Simulation summary

We ran r²SCAN on the MnNiAl2 (110) surface (space group P4/mmm) (d_slab = 5.9 Å) (remark: doubtful) and found that its surface energy σ is 1.7 J/m2. We ran PBEsol0 on a neutral O interstitial in MgCaO2 (space group R-3m) (28-atom cell) and found that its calculated widest band gap in the vicinity of the Fermi level is 6.721 eV and its calculated energy separation between the highest filled and lowest empty states is 6.721 eV. We ran HSE on 1T-hafnium(IV) selenide (space group P-3m1) and found that its calculated bandgap energy is 0.9 eV. When it is measured, the band gap is 1.1 eV. When Se substituting for S (next to 2 Zr) in CaZrS3 (space group Pnma) (1 in 24) is calculated with LDA (remark: doubtful: it includes the strain energy of another functional's geometry), the energy of substitution is 0.7 eV. We ran GGA-PBEsol on Y on the Ca site in calcium fluoride hydride (space group F-43m) (on 1 of 8 sublattice sites) and found that its energy of substitution is 1.2 eV. When Ni on the Al site in MgZnAl4S8 (space group I-4m2) (on 1 of 8 sublattice sites) is calculated with GGA-PBEsol, the M_tot per cell is 1 μ_B and the maximum local spin moment is 0.610 μ_B. When Ge4SSe3 (space group Pm) is calculated with rVV10, the hole eff. mass (directional harmonic avg.) is 0.531 m₀, the VRH shear modulus G is 16.01 GPa, the VRH-averaged elastic modulus E is 40.62 GPa and the Poisson's ratio (Voigt–Reuss–Hill average) is 0.269. We ran GGA-PBE on the (100) surface of InAl4Sb5 (space group Imm2) (6.7 Å film) and found that its VBM depth below vacuum is 4.9 eV. When a sheet of 24H-cadmium(II) iodide (1 monolayer) is calculated with CHGNet 0.3.0+D3(BJ) (machine-learned potential), the energy of cleavage is 0.2 J/m2. We ran WC on a (001) film of tellurium (thickness of about 10 Å, with substitution of the outermost Te by Se) and found that its work function Φ is 5.6 eV. We ran r²SCAN on the CaCd2P2 (11-20) surface (space group P-3m1) (d_slab = 6.4 Å) and found that its average distance from each atom to its closest neighbor is 2.659 Å, its extent of the slab's atomic coordinates along the surface normal is 4.583 Å and its minimum interatomic distance is 2.593 Å. We ran PET-OMat-S (machine-learned potential) on Pd2TeSe3 (space group P21) (remark: without LO-TO splitting) and found that its highest optical phonon frequency at Γ is 192 cm⁻¹. When Ga4Te3SSe2 (space group P1) is calculated with GGA-PBEsol, the CBM effective mass is 0.22 m₀. When Nb substituting for Mo in Ti3MoSi4 (space group Pmmm) (under -1.5% of biaxial strain in the (010) plane (on the ordered crystal's own axes), 1 in 4) is calculated with MACE-MPA-0 (machine-learned potential), the energy of substitution is -0.2 eV. When a (001) film of zinc difluoride (thickness of about 8 Å, with substitution of the outermost Zn by Mg) is calculated with GGA-PBEsol, the E_vac − E_CBM is 3.0 eV. When a neutral missing Si atom (site 2 of 2) in GeSi5N8 (space group I-4) (28-atom simulation cell) is calculated with LDA, the M_tot per cell is 4 μ_B and the maximum local spin moment is 0.237 μ_B. When Bi substituting for Ge (site 2 of 2) in SnGeSiN4 (space group Pm) (1 in 4) is calculated with PBE+D3(BJ) (remark: doubtful: it includes the strain energy of another functional's geometry), the energy of substitution is 3.1 eV. We ran GGA-PBE on the Mg4SeTe3 (010) surface (space group Cm) (d_slab = 9.0 Å) and found that its average distance from each atom to its closest neighbor is 2.666 Å, its extent of the slab's atomic coordinates along the surface normal is 7.411 Å and its minimum interatomic distance is 2.517 Å. When the zinc silicon diphosphide (11-20) surface (space group R3m) (d_slab = 5.7 Å) is calculated with GGA-PBEsol, the electronic density of states near the Fermi level (within about 0.2 eV) is 0.351 states/eV per atom. We ran PW91 on the Ga3As2Sb (010) surface (space group Imm2) (d_slab = 6.2 Å) (remark: doubtful: it includes the strain energy of another functional's geometry) and found that its surface energy σ is 0.6 J/m2. When Zr2N (space group P42/mnm) is calculated with GGA-PBEsol, the electronic density of states near the Fermi level (within about 0.2 eV) is 0.513 states/eV per atom. When Sn substituting for Bi (site 3 of 5) in Bi5SbSe6 (space group P3m1) (1 in 15) is calculated with vdW-DF-cx (remark: doubtful: it includes the strain energy of another functional's geometry), the energy of substitution is -0.2 eV. We ran RPBE on the InAl2P2As (11-20) surface (space group P3m1) (d_slab = 4.0 Å) and found that its E_vac − E_CBM is 3.6 eV. When the Sc2InN3 (10-10) surface (space group P-3m1) (d_slab = 8.4 Å) is calculated with r²SCAN, the E_vac − E_CBM is 3.3 eV. We ran GGA-PBE on the HfZr (10-10) surface (space group R-3m) (d_slab = 3.7 Å) and found that its surface energy σ is 1.6 J/m2. We ran GGA-PBEsol on the Ti2Pt2GeSi (11-20) surface (space group R3m) (d_slab = 6.2 Å) and found that its work function Φ is 4.3 eV. We ran GGA-PBE on AgCu2Sn (space group P21/m) and found that its formation energy from the elements is 0.0 eV/atom. We ran GGA-PBEsol on P on the S site (next to 1 Nb and 2 W) in a sheet of NbWS4 (4.17% P doping) and found that its out-of-plane distance between the outermost atoms is 3.146 Å, its average bond length at the dopant site (3 nearest neighbors) is 2.421 Å and its relative variation of the area per atom is 0.104 %. When the lithium selenogallate (11-20) surface (space group R3m) (d_slab = 4.1 Å) is calculated with GGA-PBE, the surface energy σ is 0.2 J/m2. When the rutile stannic oxide (001) surface (d_slab = 8.0 Å) is calculated with GGA-PBEsol, the E_vac − E_CBM is 5.9 eV. Experimentally, SnO2 (P42/mnm) has an electron affinity of 4.8 eV. When Ta5NbSb2 (space group P-4m2) is calculated with LAK, the formation energy from the elements is -0.2 eV/atom. When the α-trimagnesium dibismuthide (11-20) surface (d_slab = 4.7 Å) is calculated with GGA-PBEsol, the average distance from each atom to its closest neighbor is 2.891 Å, the extent of the slab's atomic coordinates along the surface normal is 2.952 Å and the minimum interatomic distance is 2.883 Å.